DFT results

orthorhombic Cd1 Mn1 S3 Zn1 (Imm2), +1.5% biaxial strain in the (001) plane, other dimensions held by PBEsol => total magnetic moment per atom 0.00 μB/atom
fluorite-type Al2Cu (Fm-3m), at 20 GPa by PBE+D3 => lowest zone-centre optic mode frequency (negative when imaginary) 340.3 cm^-1